Calculated properties

In3AlSb4 (space group I-42m), electrons
functional: r2SCAN + spin-orbit coupling
remark: The undoped crystal's own electrons and holes change the coefficient by 10 μV/K or more up to 10¹⁸ per cm³ at 900 K, and the second set's often at heavier doping and lower temperature too. Those values hang on the gap, and on giving electrons and holes the same relaxation time. r2SCAN usually makes a gap too narrow. HSE06 gives these bands a gap of 0.64 eV
thermopower S with 1e+18 carriers/cm³ at 600 K: -207 μV/K
thermopower S with 1e+19 carriers/cm³ at 600 K: -138 μV/K
thermopower S with 1e+20 carriers/cm³ at 600 K: -124 μV/K

NaSr2IO6 (space group P21/c), electrons
functional: r2SCAN + spin-orbit coupling
thermopower S with 1e+18 carriers/cm³ at 600 K: -526 μV/K
thermopower S with 1e+19 carriers/cm³ at 600 K: -330 μV/K
thermopower S with 1e+20 carriers/cm³ at 600 K: -150 μV/K
thermopower S with 1e+21 carriers/cm³ at 600 K: -42 μV/K

PtSr8Si2O14 (space group C2, No. 5), mobile electrons
functional: r2SCAN + spin-orbit coupling
thermopower S with 1e+18 carriers/cm³ at 600 K: -733 μV/K
thermopower S with 1e+19 carriers/cm³ at 600 K: -534 μV/K
thermopower S with 1e+20 carriers/cm³ at 600 K: -335 μV/K
thermopower S with 1e+21 carriers/cm³ at 600 K: -124 μV/K

low clinoenstatite MgSiO3, p-type conduction
functional: r2SCAN + spin-orbit coupling
remark: The holes are so heavy that they may hop rather than move in bands, which the calculation assumes
thermopower S with 1e+18 carriers/cm³ at 600 K: 773 μV/K
thermopower S with 1e+19 carriers/cm³ at 600 K: 575 μV/K
thermopower S with 1e+20 carriers/cm³ at 600 K: 376 μV/K
thermopower S with 1e+21 carriers/cm³ at 600 K: 181 μV/K

CrCa3N4 (space group Pnma, No. 62), mobile electrons
functional: HSE06 + spin-orbit coupling
thermopower S with 1e+18 carriers/cm³ at 600 K: -662 μV/K
thermopower S with 1e+19 carriers/cm³ at 600 K: -464 μV/K
thermopower S with 1e+20 carriers/cm³ at 600 K: -269 μV/K
thermopower S with 1e+21 carriers/cm³ at 600 K: -105 μV/K

ZnH2C4O4 (space group C2/c, No. 15), mobile electrons
functional: r2SCAN + spin-orbit coupling
thermopower S with 1e+18 carriers/cm³ at 600 K: -771 μV/K
thermopower S with 1e+19 carriers/cm³ at 600 K: -572 μV/K
thermopower S with 1e+20 carriers/cm³ at 600 K: -374 μV/K
thermopower S with 1e+21 carriers/cm³ at 600 K: -176 μV/K

NbInO3 (space group R-3, No. 148), mobile electrons
functional: r2SCAN + spin-orbit coupling
remark: The undoped crystal's own electrons and holes change the coefficient by 10 μV/K or more up to 10¹⁸ per cm³ at 900 K, and the second set's often at heavier doping and lower temperature too. Those values hang on the gap, and on giving electrons and holes the same relaxation time. r2SCAN usually makes a gap too narrow. HSE06 gives these bands a gap of 1.53 eV
thermopower S with 1e+18 carriers/cm³ at 600 K: -774 μV/K
thermopower S with 1e+19 carriers/cm³ at 600 K: -575 μV/K
thermopower S with 1e+20 carriers/cm³ at 600 K: -377 μV/K
thermopower S with 1e+21 carriers/cm³ at 600 K: -178 μV/K

InOF (space group Fddd, No. 70), mobile electrons
functional: r2SCAN + spin-orbit coupling
thermopower S with 1e+18 carriers/cm³ at 600 K: -413 μV/K
thermopower S with 1e+19 carriers/cm³ at 600 K: -222 μV/K
thermopower S with 1e+20 carriers/cm³ at 600 K: -75 μV/K

Rb4OBr2 (space group I4/mmm), electrons
functional: HSE06 + spin-orbit coupling
thermopower S with 1e+18 carriers/cm³ at 600 K: -468 μV/K
thermopower S with 1e+19 carriers/cm³ at 600 K: -274 μV/K
thermopower S with 1e+20 carriers/cm³ at 600 K: -107 μV/K

melilite-type Be2Ho2SiO7, mobile electrons
functional: r2SCAN + spin-orbit coupling
thermopower S with 1e+18 carriers/cm³ at 600 K: -518 μV/K
thermopower S with 1e+19 carriers/cm³ at 600 K: -322 μV/K
thermopower S with 1e+20 carriers/cm³ at 600 K: -143 μV/K
thermopower S with 1e+21 carriers/cm³ at 600 K: -35 μV/K

V2ZrSrO8 (space group P-3m1, No. 164), mobile electrons
functional: HSE06 + spin-orbit coupling
thermopower S with 1e+18 carriers/cm³ at 600 K: -691 μV/K
thermopower S with 1e+19 carriers/cm³ at 600 K: -493 μV/K
thermopower S with 1e+20 carriers/cm³ at 600 K: -299 μV/K
thermopower S with 1e+21 carriers/cm³ at 600 K: -129 μV/K

CaBa3O4 (space group Amm2, No. 38), p-type conduction
functional: HSE06 + spin-orbit coupling
thermopower S with 1e+18 carriers/cm³ at 600 K: 745 μV/K
thermopower S with 1e+19 carriers/cm³ at 600 K: 547 μV/K
thermopower S with 1e+20 carriers/cm³ at 600 K: 352 μV/K
thermopower S with 1e+21 carriers/cm³ at 600 K: 172 μV/K

ZrTeO5 (space group C2/c, No. 15), p-type conduction
functional: HSE06 + spin-orbit coupling
thermopower S with 1e+18 carriers/cm³ at 600 K: 688 μV/K
thermopower S with 1e+19 carriers/cm³ at 600 K: 490 μV/K
thermopower S with 1e+20 carriers/cm³ at 600 K: 295 μV/K
thermopower S with 1e+21 carriers/cm³ at 600 K: 129 μV/K

LiAsF6 (space group R-3, No. 148), p-type conduction
functional: HSE06 + spin-orbit coupling
remark: The holes are so heavy that they may hop rather than move in bands, which the calculation assumes
thermopower S with 1e+18 carriers/cm³ at 600 K: 944 μV/K
thermopower S with 1e+19 carriers/cm³ at 600 K: 746 μV/K
thermopower S with 1e+20 carriers/cm³ at 600 K: 548 μV/K
thermopower S with 1e+21 carriers/cm³ at 600 K: 349 μV/K

GaCd2CuTe4 (space group I-42m, No. 121), mobile electrons
functional: r2SCAN + spin-orbit coupling
remark: The undoped crystal's own electrons and holes change the coefficient by 10 μV/K or more up to 10¹⁸ per cm³ at 900 K, and the second set's often at heavier doping and lower temperature too. Those values hang on the gap, and on giving electrons and holes the same relaxation time. r2SCAN usually makes a gap too narrow. HSE06 gives these bands a gap of 1.09 eV
thermopower S with 1e+18 carriers/cm³ at 600 K: -301 μV/K
thermopower S with 1e+19 carriers/cm³ at 600 K: -160 μV/K
thermopower S with 1e+20 carriers/cm³ at 600 K: -106 μV/K

WBaO4-II, p-type conduction
functional: HSE06 + spin-orbit coupling
remark: The holes are so heavy that they may hop rather than move in bands, which the calculation assumes
thermopower S with 1e+18 carriers/cm³ at 600 K: 760 μV/K
thermopower S with 1e+19 carriers/cm³ at 600 K: 562 μV/K
thermopower S with 1e+20 carriers/cm³ at 600 K: 364 μV/K
thermopower S with 1e+21 carriers/cm³ at 600 K: 174 μV/K

AlLa3O6 (space group Cmc2_1, No. 36), p-type conduction
functional: HSE06 + spin-orbit coupling
thermopower S with 1e+18 carriers/cm³ at 600 K: 743 μV/K
thermopower S with 1e+19 carriers/cm³ at 600 K: 545 μV/K
thermopower S with 1e+20 carriers/cm³ at 600 K: 348 μV/K
thermopower S with 1e+21 carriers/cm³ at 600 K: 159 μV/K

NiHoSb (space group F-43m, No. 216), p-type conduction
functional: HSE
thermopower S with 1e+18 carriers/cm³ at 600 K: 236 μV/K
thermopower S with 1e+19 carriers/cm³ at 600 K: 325 μV/K
thermopower S with 1e+20 carriers/cm³ at 600 K: 156 μV/K
thermopower S with 1e+21 carriers/cm³ at 600 K: 46 μV/K

TiBi2O5 (space group Pnma, No. 62), p-type conduction
functional: r2SCAN + spin-orbit coupling
thermopower S with 1e+18 carriers/cm³ at 600 K: 734 μV/K
thermopower S with 1e+19 carriers/cm³ at 600 K: 536 μV/K
thermopower S with 1e+20 carriers/cm³ at 600 K: 339 μV/K
thermopower S with 1e+21 carriers/cm³ at 600 K: 151 μV/K

NaSbF6 (space group Fm-3m, No. 225), mobile electrons
functional: HSE06 + spin-orbit coupling
thermopower S with 1e+18 carriers/cm³ at 600 K: -559 μV/K
thermopower S with 1e+19 carriers/cm³ at 600 K: -362 μV/K
thermopower S with 1e+20 carriers/cm³ at 600 K: -176 μV/K
thermopower S with 1e+21 carriers/cm³ at 600 K: -51 μV/K

Si2Se (space group Cmcm), holes
functional: r2SCAN + spin-orbit coupling
remark: The undoped crystal's own electrons and holes change the coefficient by 10 μV/K or more up to 10¹⁹ per cm³ at 300 K, up to 10²⁰ at 600 K and up to 10²⁰ at 900 K, and the second set's often at heavier doping and lower temperature too. Those values, of which some even have their sign reversed, hang on the gap, and on giving electrons and holes the same relaxation time. r2SCAN usually makes a gap too narrow. HSE06 gives these bands a gap of 0.50 eV
thermopower S with 1e+18 carriers/cm³ at 600 K: -14 μV/K
thermopower S with 1e+19 carriers/cm³ at 600 K: 35 μV/K
thermopower S with 1e+20 carriers/cm³ at 600 K: 119 μV/K

ZrCuAgTe3 (space group C2/m, No. 12), mobile electrons
functional: HSE06 + spin-orbit coupling
thermopower S with 1e+18 carriers/cm³ at 600 K: -426 μV/K
thermopower S with 1e+19 carriers/cm³ at 600 K: -428 μV/K
thermopower S with 1e+20 carriers/cm³ at 600 K: -231 μV/K
thermopower S with 1e+21 carriers/cm³ at 600 K: -56 μV/K

Ca3Si2P4 (space group P2_1/c, No. 14), p-type conduction
functional: HSE06 + spin-orbit coupling
thermopower S with 1e+18 carriers/cm³ at 600 K: 538 μV/K
thermopower S with 1e+19 carriers/cm³ at 600 K: 341 μV/K
thermopower S with 1e+20 carriers/cm³ at 600 K: 157 μV/K
thermopower S with 1e+21 carriers/cm³ at 600 K: 62 μV/K

CuHoGe (space group P6_3/mmc, No. 194), p-type conduction
functional: HSE
thermopower S with 1e+18 carriers/cm³ at 600 K: -23 μV/K
thermopower S with 1e+19 carriers/cm³ at 600 K: -23 μV/K
thermopower S with 1e+20 carriers/cm³ at 600 K: -22 μV/K
thermopower S with 1e+21 carriers/cm³ at 600 K: -13 μV/K

Sr4Zr3O10 (space group I4/mmm), holes
functional: HSE06 + spin-orbit coupling
thermopower S with 1e+18 carriers/cm³ at 600 K: 755 μV/K
thermopower S with 1e+19 carriers/cm³ at 600 K: 557 μV/K
thermopower S with 1e+20 carriers/cm³ at 600 K: 362 μV/K
thermopower S with 1e+21 carriers/cm³ at 600 K: 185 μV/K

Mg2BaP2 (space group P-3m1, No. 164), mobile electrons
functional: HSE06 + spin-orbit coupling
thermopower S with 1e+18 carriers/cm³ at 600 K: -611 μV/K
thermopower S with 1e+19 carriers/cm³ at 600 K: -414 μV/K
thermopower S with 1e+20 carriers/cm³ at 600 K: -223 μV/K
thermopower S with 1e+21 carriers/cm³ at 600 K: -75 μV/K

PdSmAs (space group P6_3mc, No. 186), mobile electrons
functional: r2SCAN + spin-orbit coupling
remark: The undoped crystal's own electrons and holes change the coefficient by 10 μV/K or more up to 10²¹ per cm³ at 300 K, up to 10²¹ at 600 K and up to 10²¹ at 900 K, and the second set's often at heavier doping and lower temperature too. Those values hang on the overlap, and on giving electrons and holes the same relaxation time. r2SCAN can close a real gap. In the DFT code and without spin-orbit coupling, HSE06 gives these bands no gap
thermopower S with 1e+18 carriers/cm³ at 600 K: -12 μV/K
thermopower S with 1e+19 carriers/cm³ at 600 K: -13 μV/K
thermopower S with 1e+20 carriers/cm³ at 600 K: -18 μV/K
thermopower S with 1e+21 carriers/cm³ at 600 K: -54 μV/K

ZrTi2Ni9 (space group R-3m), holes
functional: HSE06 + spin-orbit coupling
thermopower S with 1e+18 carriers/cm³ at 600 K: 3 μV/K
thermopower S with 1e+19 carriers/cm³ at 600 K: 3 μV/K
thermopower S with 1e+20 carriers/cm³ at 600 K: 4 μV/K
thermopower S with 1e+21 carriers/cm³ at 600 K: 18 μV/K

ULi4O5 (space group I4/m, No. 87), mobile electrons
functional: r2SCAN + spin-orbit coupling
remark: The electrons are so heavy that they may hop rather than move in bands, which the calculation assumes
thermopower S with 1e+18 carriers/cm³ at 600 K: -852 μV/K
thermopower S with 1e+19 carriers/cm³ at 600 K: -654 μV/K
thermopower S with 1e+20 carriers/cm³ at 600 K: -455 μV/K
thermopower S with 1e+21 carriers/cm³ at 600 K: -252 μV/K

YCl3 (space group C2/m, No. 12), mobile electrons
functional: HSE06 + spin-orbit coupling
thermopower S with 1e+18 carriers/cm³ at 600 K: -725 μV/K
thermopower S with 1e+19 carriers/cm³ at 600 K: -527 μV/K
thermopower S with 1e+20 carriers/cm³ at 600 K: -331 μV/K
thermopower S with 1e+21 carriers/cm³ at 600 K: -148 μV/K

AuInS2 (space group P63/mmc), electrons
functional: r2SCAN + spin-orbit coupling
thermopower S with 1e+18 carriers/cm³ at 600 K: -440 μV/K
thermopower S with 1e+19 carriers/cm³ at 600 K: -258 μV/K
thermopower S with 1e+20 carriers/cm³ at 600 K: -138 μV/K

In4Se3 (space group Pnnm, No. 58), p-type conduction
functional: HSE06 + spin-orbit coupling
thermopower S with 1e+18 carriers/cm³ at 600 K: 445 μV/K
thermopower S with 1e+19 carriers/cm³ at 600 K: 254 μV/K
thermopower S with 1e+20 carriers/cm³ at 600 K: 96 μV/K
thermopower S with 1e+21 carriers/cm³ at 600 K: 36 μV/K